## amorphous ternary oxide containing gallium and zinc in a mole ratio of 5 to 1, O atom (bonded to 2 Ga and 1 Zn at 1.84 to 2.11 Å), defect-free, quenched sample 7
HSE06 on r2SCAN geometries results
remark: such values missed their lab check; a learned potential made the glass
quadrupole coupling C_Q of ¹⁷O: 5.18 MHz

## ordered Hf0.5Zr0.5O2 (space group Pc), C incorporated on the O sublattice, on the O site with 2 Hf + 2 Zr neighbours at a mean 2.19 Å, net spin 0 μB at charge +2 and 1 μB at charge +1, in a metastable form at charge +2
r2SCAN results
remark: one charge is never the lowest (negative U); the host also self-traps holes; such barriers missed their lab check, and real ones can be far lower
classical capture barrier from the configuration-coordinate curves (hole capture at charge +1): 0.14 eV
Marcus capture barrier (hole capture at charge +1): 0.09 eV

## baddeleyite-type HfO2, defect pair of Nb incorporated on the Hf sublattice and N incorporated on the O sublattice, charge +1, spin 1/2, on the O site with 3 Hf at a mean 2.08 Å, about C1 symmetry, nucleus: O with 3 Hf at 2.17 to 2.27 Å and 1 Nb at 2.20 Å, 2.85 Å from the atom with the most spin
PBEsol on HSE06 geometries results
remark: this charge is never the stable one
isotropic ¹⁷O hyperfine coupling a: -5.64 MHz
axial ¹⁷O hyperfine coupling b (A∥ = a + 2b): -4.39 MHz
quadrupole coupling eQVzz/h of ¹⁷O: -1.63 MHz
net spin on the atom (in its Voronoi cell): 0.027 electrons

## water-solvated [Pd(C5H7O2)(OH)(H2O)] complex, square planar, singlet, ligand bound by 2 carbonyl O; ligand, in any protonation state: acetylacetonate
ωB97M-V/SMD//B3LYP-D4 with no outer waters results
intrinsic atomic orbital charge on Pd: 0.97 e
intrinsic atomic orbital charge on the acetylacetonate ligand: -0.48 e
intrinsic atomic orbital charge on the hydroxide ligand: -0.65 e
intrinsic atomic orbital charge on the water ligand: 0.16 e
intrinsic atomic orbital charge on the most positive H: 0.443 e

## breaking of the Si-N bond by H2PO4⁻(aq) in SiN_x modeled as the cluster Si(NHSiH3)F2-NHSiH3, 3 further explicit waters, etchant at 1 mol/L, associative path
r2SCAN-D4/SMD//B3LYP-D4 results
remark: this method missed its lab check
Gibbs energy of the reactant complex relative to the separated reactants (25 °C): 11.5 kJ/mol
Gibbs energy of the first transition state relative to the separated reactants (Si-O forms, 25 °C): 35.8 kJ/mol
Gibbs energy of the first intermediate relative to the separated reactants (adduct, 25 °C): -3.5 kJ/mol
Gibbs energy of the second transition state relative to the separated reactants (2 H transfers, 25 °C): 11.4 kJ/mol
Gibbs energy of the second intermediate relative to the separated reactants (adduct, 25 °C): -9.7 kJ/mol
Gibbs energy of the third transition state relative to the separated reactants (Si-N breaks, 25 °C): 0.1 kJ/mol

## interstitial B at the coincidence interface of Al3Sc(111) with O-terminated α-quartz SiO2(0001), one solute atom per 0.87 nm², matched at 3:4 surface cells, rotated by 30°, SiO2 strained by 1.7% and 1.7%
RPBE results
remark: the same calculation in r2SCAN missed its lab check; an idealized interface, with no sites tried inside the SiO2; the partner has distorted; depends on the coverage, as the displaced atoms near their own image; the fracture surfaces are metastable; may depend strongly on the coverage; a lower structure may exist; the conductor would break within itself first; the bare oxygen-rich face may have a lower form
Rice-Wang change in the work of separation per solute atom (negative if embrittling) (solute on the Al3Sc fracture surface): 0.73 eV

## a single Mn adatom on Cu(110) under 3% of biaxial compression
transition-state theory on RPBE with r2SCAN+rVV10's prefactor results
remark: not checked against measurements; only a scale, as the barrier is under 3 kT
rate per path of hopping in the easiest direction (400 °C): 1.7e+11 s⁻¹

## amorphous In-Ga-Zn-O (In:Ga:Zn = 2:1:1), O atom (bonded to 3 In; to 3 In and 1 Ga without the defect; 3.76 Å from the defect) at an O vacancy (charge +2; the missing O was bonded to 3 In and 1 Ga; nearest metals In at 2.2 Å, In at 2.3 Å, Ga at 2.4 Å, In at 2.5 Å and In at 3.3 Å)
LAK on r2SCAN geometries results
remark: such values missed their lab check; a learned potential made the glass
quadrupole coupling C_Q of ¹⁷O: 4.89 MHz

## Zn diffusion along the Rh(111)/Al-terminated α-Al2O3(0001) coincidence interface, matched at 3:1 surface cells, rotated by 30°, Al2O3 strained by -2.2% and -2.2%
PBEsol results
remark: the same calculation in r2SCAN missed its lab check; an idealized interface; the cell's two interfaces act on each other across the thin layer
segregation energy from its most stable site in bulk Rh (negative if bound): -0.25 eV

## OH-terminated bixbyite In2O3(111) with a bridging OH density of 3.4 nm⁻², Cl atom (in Cl3Hf; bonded to Hf; accepting an H bond from O; one of 2 alike) of reacted HfCl4 (split into Cl3Hf (on In and O) and Cl (on In)), coverage 0.56 per nm²
r2SCAN+rVV10 results
remark: other products may be lower
bond length Cl-Hf: 2.40 Å
hydrogen-bond length from H to its acceptor (accepted from O): 2.43 Å
height above the adsorbate-free surface's top heavy atom: 2.0 Å

## corundum (Al2O3), Tc incorporated on the Al sublattice, in its lowest form at each charge
DD-r2SCAN results
remark: the supercell may bias an open shell's anisotropy; not checked against measurements
lowest principal value of the elastic dipole (positive if it expands the crystal) (charge +1, Fermi level at the valence band top): 9.5 eV
middle principal value of the elastic dipole (positive if it expands the crystal) (charge +1, Fermi level at the valence band top): 9.5 eV
highest principal value of the elastic dipole (positive if it expands the crystal) (charge +1, Fermi level at the valence band top): 16.9 eV

## interstitial H in amorphous In-Si-Zn oxide (In:Si:Zn = 3:1:2), mean over samples
r2SCAN results
remark: a learned potential made the glass; not checked against measurements; the RPA puts such levels lower in energy
transition level below conduction band (+1/-1, between each charge's most stable site, counting only the hydride at -1): -0.90 eV

## α-cristobalite SiO2(101) surface with a single-silanol density of 4.9 nm⁻², reaction O-Ni(C5H5)* + H2O + H2O → O-Ni(OH)* + CpH + H2O (co-reactant's ligand exchange; following O-H* + NiCp2 → O-Ni(C5H5)* + CpH; the grafted Ni is bonded to one O of the surface), 1.63 nm² cell
r2SCAN+rVV10 results
H-O distance at the transition state (a bond that the reaction forms): 1.01 Å
H-C distance at the transition state (a bond that the reaction forms): 1.44 Å
Ni-O distance at the transition state (a bond that the reaction forms): 1.87 Å
O-H distance at the transition state (a bond that the reaction breaks, shorter of two): 1.25 Å
O-H distance at the transition state (a bond that the reaction breaks, longer of two): 1.65 Å
Ni-C distance at the transition state (a bond that the reaction breaks, shortest of 5): 2.01 Å

## 4H-SiC (space group P63mc), B on C's site next to vanadium (V, which isn't a vacancy) on Si's site, in its lowest form at each charge
DD-r2SCAN results
remark: not checked against measurements
lowest principal value of the elastic dipole (positive if it expands the crystal) (charge 0): 2.4 eV
middle principal value of the elastic dipole (positive if it expands the crystal) (charge 0): 12.3 eV
highest principal value of the elastic dipole (positive if it expands the crystal) (charge 0): 12.3 eV

## OH/H-terminated Ge(100)-(2×1) (one of each per dimer, all OH on one side of the row), etch step (*Ge)2(*GeH)Ge(OH) + HF(g) + H2O(g) → (*Ge)(*GeH)GeF(OH) + *GeH + H2O(g) (HF breaking the Ge-Ge back bond, with H2O as the proton's relay), at the Ge that starts bonded to O at 1.80, Ge at 2.44, Ge at 2.45 and Ge at 2.52 Å, whose 2.44 Å bond breaks, 1.28 nm² cell
HSE06-D3(BJ)//r2SCAN+rVV10 results
remark: r2SCAN+rVV10 missed its lab check on barriers; a higher saddle may lie on the way
activation barrier (from the adsorbed state): 2.29 eV
transition-state energy (relative to the separated reactants): 0.82 eV
reverse barrier (from the adsorbed products): 1.26 eV

## antipolar orthorhombic (Pbca) Hf0.5Zr0.5O2 with Sc on 9.38% of the cation sites and P on 9.38% of the cation sites, stress-free, one quasi-random Hf13Zr13Sc3P3O64 cell
r2SCAN results
remark: not checked against measurements
shortest edge of the pseudocubic cell: 4.991 Å
middle edge of the pseudocubic cell: 5.102 Å
longest edge of the pseudocubic cell: 5.246 Å